First-principles data

With HSE06 on r2SCAN+rVV10 geometries, we obtain for La-doped tetragonal (P42/nmc) ZrO2 with La on 6.25% of cation sites and compensating vacancies on 1.56% of O sites (lattice-matched to the polar phase's (111) plane under 0% biaxial strain, own minimum-energy orientation, cation disorder from a single Zr30La2O63 SQS) (remark: not checked against measurements) an E_HOMO − E_HOMO(polar Pca2_1 film), anion-aligned of -0.03 eV and a ΔE_C relative to the polar Pca21 film (aligned at the anions) of 0.57 eV.